First-principles data

| compound | symmetry | functional | average interband contribution to Im(ε) in the 800–2500 nm range |
|---|---|---|---|
| PtAg4Au3 | C2/m | r2SCAN | 20 |
| Ti4GeSi | No. 124 | r2SCAN | 33 |